AgInTeSe (I212121), (110) surface | r2SCAN+rVV10 | surface energy σ 0.41 J m⁻²
C2 N4 Ti9 (P$\bar{3}$c1) | r2SCAN | bulk modulus B$_{0}$ 230 GPa
Bi4 Ti5 (I4/m) | r2SCAN+rVV10 | ΔH$_{f}$ -0.27 eV per atom
Cu1 Mn1 O6 Te1 (P4$_{2}$nm) | r2SCAN | ρ 6.11 g/cm3 | ΔE vs. competing phases 4 meV atom⁻¹ | cohesion energy 4.22 eV per atom
Co3 Ga2 Mn3 (Pmmm) | r2SCAN | bulk modulus B$_{0}$ 103 GPa
Br2 Li1 Rb1 (Cmcm) | r2SCAN+rVV10 | ρ 3.42 g/cm3 | ΔE vs. competing phases 1 meV atom⁻¹ | cohesion energy 3.22 eV per atom
O6 Ta2 Ti1 (110) surface (P4$_{2}$/mnm) | r2SCAN | surface energy σ 0.84 J m⁻²
B4 Fe4 Pr1 (P4$_{2}$/n), no spin | r2SCAN | bulk modulus B$_{0}$ 231 GPa